First-principles data

formula; symmetry; method; result
Rh3Pt; P63/mmc; vdW-DF3-opt1; DOS within ~0.4 eV of EF 1.806 states/eV per atom
gamma-trititanium pentoxide; C2/c; DFT-LDA; DOS within ~0.4 eV of EF 0.716 states/eV per atom
YPd2Si; Pnma; r2SCAN+SOC; DOS within ~0.4 eV of EF 0.380 states/eV per atom
Ti4RhCo; P4/mmm; DFT (PBEsol); "DOS within ~0.4 eV of EF 0.828 states/eV per atom; spin polarization near EF 0.08 %"